Calculated properties

optB88-vdW//rev-vdW-DF2 gives the reaction Mo(C6H6)2* → Mo(cyclo[CCHCHCHCHCH])(C6H6)* + H* on Mo(321) precovered with 10.8 H per nm² (1.67 nm² cell) (remark: the same calculation in rev-vdW-DF2 missed its lab check on clean surfaces' barriers; an adsorbate's ring lies on the surface, and has nearly left its metal) an activation energy from the adsorbed reactant of 0.72 eV.
rev-vdW-DF2 gives the elementary step cyclo[CHCHCHCHCHCHCHCH]* → cyclo[CCHCHCHCHCHCHCH]* + H* on η2-phase CuAl(001) with mixed Al/Cu termination (lattice setting b < c < a) (remark: this method missed its lab check; a much lower path may exist) an activation energy from the adsorbed reactant of 1.84 eV and a saddle-point energy with respect to the gaseous reactant of -0.69 eV.
r2SCAN+rVV10//rev-vdW-DF2 predicts that the reaction CH3CH* → CH2CH* + H* on Rh(100) (remark: the same calculation in rev-vdW-DF2 missed its lab check) has an activation energy from the adsorbed reactant of 0.49 eV.
RPBE//rev-vdW-DF2 gives the reaction Ru(cyclo[CH2CHCHCHCHCH])(PhEt)* → Ru(PhEt)* + cyclo[CH2CHCHCHCHCH]* on Ru(10-15) (PhEt: ethylbenzene) (remark: an adsorbate's ring lies on the surface, and has nearly left its metal) an activation energy from the adsorbed reactant of 0.13 eV.
RPBE//rev-vdW-DF2 predicts that the reaction NiCp(NO)* → Ni(cyclo[CCHCHCHCH])(NO)* + H* on Al/Ni-terminated NiAl(110) precovered with 4.3 C2H5 per nm² (0.94 nm² cell) (remark: the layer rearranges into a higher form than its reference, and a lower one may exist; the barrier may be too high, as the path starts above the reactants' lowest state; the reactant is unbound in this method, so this means little) has an activation energy from the adsorbed reactant of 2.10 eV.
RPBE//rev-vdW-DF2 predicts that the reaction Co(acac)3* → Co(CH3C(O)CHC(CH2)O)(acac)2* + H* on Co/Si-terminated CoSi(100) precovered with 1.3 acac per nm² (1.56 nm² cell, acac: acetylacetonate) (remark: the reactant is unbound in this method, so this means little) has an activation energy from the adsorbed reactant of 3.37 eV.
optB88-vdW//rev-vdW-DF2 gives the reaction Ir(MeCp)(cod)* → Ir(cyclo[C(CH2)CHCHCHCH])(cod)* + H* on Ir(111) precovered with 5.0 O per nm² (1.61 nm² cell, cod: 1,5-cyclooctadiene) (remark: the same calculation in rev-vdW-DF2 missed its lab check on clean surfaces' barriers) an activation energy from the adsorbed reactant of 0.84 eV and a transition-state energy relative to that on the clean surface, both referenced to the gas phase of -0.14 eV.
rev-vdW-DF2 predicts that CH3C(C)CH(ads) → CH3CC(ads) + CH(ads) on mixed-terminated (Al/Ru) RuAl(110) (remark: this method missed its lab check) has an activation energy from the adsorbed reactant of 0.75 eV.
optB88-vdW//rev-vdW-DF2 predicts that the reaction Hf(CpH)(NH2)Cl2* → Hf(CpH)(NH2)Cl* + Cl* on Hf/N-terminated HfN(100) (remark: the same calculation in rev-vdW-DF2 missed its lab check) has an activation energy from the adsorbed reactant of 0.28 eV.
r2SCAN+rVV10//rev-vdW-DF2 predicts that the reaction Ni(PF3)2* → Ni(PF3)* + PF3* on Ni/Si-terminated NiSi(010) (axes b < a < c) (remark: the same calculation in rev-vdW-DF2 missed its lab check) has an activation energy from the adsorbed reactant of 0.73 eV.
optB88-vdW//rev-vdW-DF2 gives CC(O)CC(CF3)O* dissociating to CCCC(CF3)O* + O* on Al/Cu-terminated θ-CuAl2(101) (remark: the same calculation in rev-vdW-DF2 missed its lab check; the surface itself rearranges) an activation energy from the adsorbed reactant of 0.96 eV.
optB88-vdW//rev-vdW-DF2 gives the reaction Al(N(CH3)2)2(MeCp)* → Al(N(CH3)2)2* + (MeCp)* on Al-terminated D023-ZrAl3(110) (remark: the same calculation in rev-vdW-DF2 missed its lab check) an activation energy from the adsorbed reactant of 0.50 eV and a saddle-point energy with respect to the gaseous reactant of -2.62 eV.
optB88-vdW//rev-vdW-DF2 predicts that the elementary step AlH(CH3)* + * → AlH* + CH3* on Al-terminated Ni2Al3(10-11) (remark: the same calculation in rev-vdW-DF2 missed its lab check) has an activation energy from the adsorbed reactant of 0.57 eV.
rev-vdW-DF2 predicts that the dissociation of adsorbed Si3H8 into adsorbed SiH3SiHSiH3 and H on the Si-terminated C54-TiSi2(111) surface precovered with 4.4 CH3CH(CH3)O/nm² (1.36 nm² cell) (remark: this method missed its lab check on clean surfaces' barriers; the surface itself rearranges; the layer rearranges into a lower form than its reference; an adsorbed state may be short-lived; it may split as it lands; the layer has a lower arrangement that the search missed; counts from the reactant's rearranged layer; the top may be too high, as its layer is in a higher form than the reactant's; the search may have missed a lower arrangement of the layer) has an activation energy from the adsorbed reactant of 2.01 eV.
RPBE//rev-vdW-DF2 gives the reaction MoOBr2* → MoBr2* + O* on Mo/Si-terminated tetragonal MoSi2(110) an activation energy from the adsorbed reactant of 0.82 eV.